Computed values

| Formula | System | Theory | Remark | Result |
|---|---|---|---|---|
| amorphous indium gallium zinc oxide with an atomic ratio of In:Ga:Zn = 1:1:2 | In atom (bonded to 6 O at 2.11 to 2.32 Å), melt-quench model no. 4, without defects | LAK on r2SCAN geometries | such values missed their lab check, which had only other elements; a learned potential made the glass | C_Q(¹¹⁵In) 169 MHz |
| reduced-density amorphous InGaZnO4 (ρ = 5.53 g cm⁻³) | In atom (bonded to 6 O; 3.66 Å from the defect) at an O vacancy holding one H (charge -1; as H on metal; the missing O was bonded to 3 In and 1 Ga; nearest metals Ga at 1.9 Å, In at 2.6 Å, In at 2.7 Å, In at 3.1 Å and Ga at 3.2 Å) | HSE06 on r2SCAN geometries | such values missed their lab check, which had only other elements; a learned potential made the glass; metals trap two of the electrons, and in HSE06 such forms are almost never as stable as charge +1; includes a lasting rearrangement of the glass | C_Q(¹¹⁵In) 260 MHz |
| amorphous indium gallium zinc oxide with an atomic ratio of In:Ga:Zn = 3:1:2 | In atom (bonded to 6 O; 3.94 Å from the defect) at an O vacancy (charge +2; the missing O was bonded to 1 In and 2 Zn; nearest metals Zn at 2.2 Å, In at 2.6 Å, Zn at 2.9 Å, Zn at 3.2 Å and In at 3.2 Å) | LAK on r2SCAN geometries | such values missed their lab check, which had only other elements; a learned potential made the glass | C_Q(¹¹⁵In) 113 MHz |
| amorphous indium gallium zinc oxide with an atomic ratio of In:Ga:Zn = 4:2:3 | In atom (bonded to 5 O and 1 H; to 5 O without the defect; 1.98 Å from the defect) at an O vacancy holding one H (charge -1; as H on metal; the missing O was bonded to 2 In and 1 Zn; nearest metals In at 1.7 Å, In at 2.1 Å, Zn at 2.1 Å, In at 3.4 Å and In at 3.5 Å) | DFT-r2SCAN | such values missed their lab check, which had only other elements; a learned potential made the glass; metals trap two of the electrons, and in HSE06 such forms are almost never as stable as charge +1 | C_Q(¹¹⁵In) -141 MHz; η (EFG) 0.75 |
| a-In2O3 | In atom (bonded to 5 O; 3.82 Å from the defect) at interstitial H (charge -1; as H on metal; nearest metals In at 1.8 Å, In at 2.0 Å, In at 2.8 Å, In at 3.2 Å and In at 3.3 Å) | HSE06 on r2SCAN geometries | such values missed their lab check, which had only other elements; a learned potential made the glass; usually not the lowest form at this charge | C_Q(¹¹⁵In) 358 MHz |
| amorphous indium gallium zinc oxide with an atomic ratio of In:Ga:Zn = 5:1:3 | In atom (bonded to 6 O at 2.08 to 2.47 Å), melt-quench model no. 1, without defects | LAK on r2SCAN geometries | such values missed their lab check, which had only other elements; a learned potential made the glass | C_Q(¹¹⁵In) 224 MHz |
| amorphous indium gallium zinc oxide with an atomic ratio of In:Ga:Zn = 4:1:1 | In atom (bonded to 6 O at 2.11 to 2.31 Å), melt-quench model no. 2, without defects | DFT-r2SCAN | such values missed their lab check, which had only other elements; a learned potential made the glass | C_Q(¹¹⁵In) 222 MHz; η (EFG) 0.24 |
| amorphous In-Ga-Zn oxide (In:Ga:Zn = 2:3:1) | In atom (bonded to 5 O at 2.04 to 2.25 Å), defect-free, quenched sample 2 | LAK on r2SCAN geometries | such values missed their lab check, which had only other elements; a learned potential made the glass | C_Q(¹¹⁵In) 154 MHz |